First-principles data

formula; symmetry; method; remark; density of states within about 0.2 eV of the Fermi level [states/eV per atom]
Ru₃Co₂Al₅; P4/mmm; r²SCAN; doubtful: the k-mesh, or the interpolation on it, may be too coarse; 0.577